PBE0-D3(BJ)//ωB97X-D3(BJ) predicts that the gas-phase oxidative addition Mo(EtCp)2 + HI → MoH(EtCp)2I (remark: the same calculation in ωB97M-V missed its lab check on transition metals' reaction enthalpies) has a reaction enthalpy at 298 K of -196.3 kJ/mol. r²SCAN+rVV10//PBE0-D3(BJ) gives the gas-phase reaction CH2CHNCCH2 → CH2CN + CH2CH (remark: not checked against measurements) a reaction enthalpy at 298 K of 268.2 kJ/mol. r²SCAN-D4//ωB97X-D3(BJ) gives the gas-phase reaction Mo(CH3O)2Cl2 + CH3OH → Mo(CH3O)3Cl + HCl (remark: the same calculation in ωB97M-V missed its lab check on transition metals' reaction enthalpies) a reaction enthalpy at 298 K of 22.4 kJ/mol. CCSD(T)//ωB97X-D3(BJ) predicts that the gas-phase oxidative addition RhCl(PF3) + PH3 → RhH(PH2)Cl(PF3) (remark: the same calculation in ωB97M-V missed its lab check on transition metals' reaction enthalpies; a species has a lower, rearranged form) has a reaction enthalpy at 298 K of -166.5 kJ/mol. r²SCAN-D4//ωB97X-D3(BJ) gives the gas-phase ligand exchange SiBr4 + AlI3 → SiBr3I + AlBrI2 (remark: not checked against measurements) a reaction enthalpy at 298 K of 1.6 kJ/mol. ωB97M-V//ωB97X-D3(BJ) predicts that the homogeneous gas reaction in which TaHBr4 and AlH3 swap ligands to yield TaH2Br3 and AlH2Br (remark: not checked against measurements) has a reaction enthalpy at 298 K of -23.9 kJ/mol, a Gibbs energy of reaction at 100 °C and 1 bar of -31.7 kJ/mol, a Gibbs energy of reaction at 200 °C and 1 bar of -34.2 kJ/mol, a Gibbs energy of reaction at 300 °C and 1 bar of -36.6 kJ/mol and a Gibbs energy of reaction at 400 °C and 1 bar of -39.2 kJ/mol. PBE0-D3(BJ)//ωB97X-D3(BJ) predicts that the gas-phase oxygen atom transfer reaction Pt(CH3)2(CO) + N2O → PtO(CH3)2(CO) + N2 (remark: the same calculation in ωB97M-V missed its lab check on transition metals' reaction enthalpies) has a reaction enthalpy at 298 K of -28.3 kJ/mol. ωB97M-V//ωB97X-D3(BJ) predicts that the gas-phase ligand exchange via proton transfer HfCl4 + (CH3)2NNH2 → Hf(CH3N(CH3)NH)Cl3 + HCl (remark: this method missed its lab check on transition metals' reaction enthalpies) has a reaction enthalpy at 298 K of 8.0 kJ/mol, a Gibbs energy of reaction at 100 °C and 1 bar of 16.7 kJ/mol, a Gibbs energy of reaction at 200 °C and 1 bar of 19.1 kJ/mol, a Gibbs energy of reaction at 300 °C and 1 bar of 21.3 kJ/mol and a Gibbs energy of reaction at 400 °C and 1 bar of 23.4 kJ/mol.